Calculated properties

formula; space group; case; functional; result
HfPtNiCu; F-43m, No. 216; -; GGA-PBEsol; softest optical mode frequency at q = 0 (negative if unstable) 126.3 cm^-1
BeCd2ZnTe4; R3m, No. 160; -; PET-OMAD-S (machine-learned potential); "softest optical mode frequency at q = 0 (negative if unstable) 25.61 cm^-1; average lattice thermal conductivity at 300 K 3.836 W/m-K; in-plane (⊥ c) lattice thermal conductivity at 300 K 4.567 W/m-K; lattice thermal conductivity κ_L along c at 300 K 2.374 W/m-K; orientation-averaged phonon thermal conductivity at 300 K for isotopically pure material 3.933 W/m-K"
GeSi5; C2/m, No. 12; with the lattice vectors of SnSi5; GGA-PBEsol; softest optical mode frequency at q = 0 (negative if unstable) 88.82 cm^-1
TiNBr; R-3m, No. 166; -2% [11-20] uniaxial strain; optB88-vdW; softest optical mode frequency at q = 0 (negative if unstable) 79.99 cm^-1
Co2AlGe2; P-3m1, No. 164; (0001) biaxial strain, ε = -1%; PET-OMat-S (machine-learned potential); softest optical mode frequency at q = 0 (negative if unstable) 144.9 cm^-1
BaTiP2O8; P-3m1, No. 164; -; GGA-PBEsol; "softest optical mode frequency at q = 0 (negative if unstable) -78.69 cm^-1; ε_∞ (isotropic average) 3.734; static refractive index n(0) averaged over directions 1.932; refractive index difference n_e − n_o -0.083"
MgAcGeBr; R-3m; -; vdW-DF2; softest optical mode frequency at q = 0 (negative if unstable) 31.70 cm^-1
MoPt2-type WPt2; -; -0.75% [100] uniaxial strain; PET-OMAD-S (machine-learned potential); softest optical mode frequency at q = 0 (negative if unstable) 109.0 cm^-1
InAlAsSb; Pmm2, No. 25; +2.4% [010] uniaxial strain; MACE-MPA-0 (machine-learned potential); softest optical mode frequency at q = 0 (negative if unstable) 40.04 cm^-1
MgCd2ZnS4; P-42m, No. 111; -; GGA-PBEsol; "softest optical mode frequency at q = 0 (negative if unstable) 54.04 cm^-1; ε_∞ (isotropic average) 5.636; average lattice thermal conductivity at 300 K 10.47 W/m-K; in-plane (⊥ c) lattice thermal conductivity at 300 K 10.98 W/m-K; lattice thermal conductivity κ_L along c at 300 K 9.471 W/m-K; orientation-averaged phonon thermal conductivity at 300 K for isotopically pure material 10.97 W/m-K"
delafossite ScCuO2; R-3m; -3.6% uniaxial strain along [0001]; GGA-PBEsol; softest optical mode frequency at q = 0 (negative if unstable) 124.8 cm^-1
ZrPtGa; P63/mmc, No. 194; -; MACE-MPA-0 (machine-learned potential); softest optical mode frequency at q = 0 (negative if unstable) -56.78 cm^-1